At the r2SCAN+rVV10 level, one Ta atom on suspended single-layer 1H-MoS<sub>2</sub> with a vacancy cluster of one Mo plus three nearest-neighbour S atoms, cut from the top face (as adsorbed, bottom-side approach) shows a Bader charge on the Ta atom of 1.36 e, a Ta magnetic moment (Hirshfeld) of 0.07 Bohr magnetons, a total spin moment M<sub>tot</sub> of 1 Bohr magnetons, a shortest tantalum–sulfur distance of 2.35 Å and a shortest tantalum–molybdenum distance of 2.99 Å.

At the r²SCAN level, tantalum diffusion via vacancies in tetragonal Al3 Ti1 (I4/mmm, No. 139) (on the Al sublattice, in a pair with one Al vacancy) shows a Bader charge of Ta in the lowest-energy configuration of -0.34 e, a local magnetic moment on Ta in the most stable configuration of 0.02 Bohr magnetons, a relaxation volume Ω<sub>rel</sub> of the lowest-energy state of -1.0 Å3, a d<sub>min</sub>(Ta-Ti) in the lowest-energy configuration of 2.77 Å and a d<sub>min</sub>(Ta-Al) in the lowest-energy configuration of 2.80 Å.

At the r2SCAN on r2SCAN+rVV10 geometries level, a Ta atom (in Cl3HOTa; bonded to O and 3 Cl, and to 2 O of the surface) of the adsorbed product of the step O-TaCl4* + H2O → O-TaCl3(OH)* + HCl (earlier: TaCl5 binds at O-H and loses Cl as HCl) on amorphous InGaZnO<sub>4</sub> with a surface OH density of 6.9 nm⁻² (0.86 nm⁻² coverage) (remark: one small patch, and a learned potential made the glass; the surface is metastable, as it has a lower form; the product may have lower forms; less sure, as electrons probably drifted into a level that the hole pulls down) shows a Bader charge on core-ionised Ta, counting the hole's positive charge of 2.57 e and a core-hole-induced increase in the adsorbate's Bader electron count (overestimates CT) of 0.46.

At the r2SCAN+rVV10 level, one Ta atom on free-standing monolayer h-BN with a six-atom hole (one ring) whose 6 rim atoms each carry one H (where it lands) shows a Bader charge on the Ta atom of 0.65 e, a Ta magnetic moment (Hirshfeld) of 2.58 Bohr magnetons, a total spin moment M<sub>tot</sub> of 3 Bohr magnetons, a shortest tantalum–hydrogen distance of 1.88 Å, a shortest tantalum–boron distance of 2.19 Å and a shortest tantalum–nitrogen distance of 2.29 Å.

At the r²SCAN level, a Ta atom (bonded to 5 N at 2.08 to 2.24 Å; in the electrode's outer plane) in a stack of TaN(001)/amorphous SiO<sub>2</sub>/TaN(001) with an excess of 4.0 O atoms nm⁻² (remark: one small model of the interface) shows a Bader charge on Ta in the ground state of 1.96 e.

According to r²SCAN, interstitially incorporated Ta in amorphous Ta<sub>4</sub>N<sub>5</sub> (starting positions at the largest voids, after relaxation, mean over sites) (remark: a learned potential made the glass) has an electrons lost by Ta at its resting site (Bader analysis) of 2.00 e, a volume of the Bader basin of Ta at its resting site of 11.8 Å3, a magnetic moment of Ta at rest of 0.0 Bohr magnetons and a separation of the tantalum atom from its closest neighbor in the relaxed state of 2.07 Å.

According to r2SCAN on r2SCAN+rVV10 geometries, a Ta atom (bonded to 5 Cl, and to N of the surface) of intact adsorbed TaCl5 on (0001) surface of β-Si<sub>3</sub>N<sub>4</sub> with NH<sub>2</sub> and NH coverages of 6.0 and 6.0 nm⁻² (0.67 nm⁻² coverage) (remark: a bond of the surface opens; less sure, as electrons probably drifted into a level that the hole pulls down) has a Bader charge on core-ionised Ta, counting the hole's positive charge of 2.28 e and a core-hole-induced increase in the adsorbate's Bader electron count (overestimates CT) of 0.47.

According to r2SCAN on r2SCAN+rVV10 geometries, a Ta atom (bonded to 5 F, and to O of the surface) of intact adsorbed TaF5 on α-cristobalite SiO<sub>2</sub>(101) surface with 4.9 single silanol groups per nm² (0.61 nm⁻² coverage) has a Bader charge on Ta in the ground state of 3.14 e.

According to r²SCAN, hexagonal N1 Ta1 (P-6m2, No. 187) (in the WC structure) has a Bader charge of Ta (on the site beside 6 N) of 1.64 e and a Bader charge of N (on the site beside 6 Ta) of -1.64 e.

According to r²SCAN, a Ta atom (bonded to 1 O at 2.13 Å, 5 N at 2.22 to 2.30 Å and 1 Ta at 2.80 Å; in the electrode's outer plane) in a stack of amorphous HfO2 between TaN(001) electrodes (remark: one small model of the interface) has a Bader charge on Ta in the ground state of 1.86 e.

According to r²SCAN, Ta on Ti's site in amorphous TiSi (mean over sites) (remark: a learned potential made the glass) has a Bader charge on the Ta atom of 0.64 e, a QTAIM atomic volume of Ta of 16.8 Å3, a local magnetic moment of Ta of 0.0 Bohr magnetons and a nearest-neighbor distance of Ta of 2.59 Å.

At the r2SCAN+rVV10 level, single Ta atom on freestanding pristine monolayer 1T-PtSe<sub>2</sub> (at the site where it adsorbs) shows a Bader charge on the Ta atom of 1.88 e, a shortest tantalum–selenium distance of 2.44 Å and a shortest tantalum–platinum distance of 2.48 Å.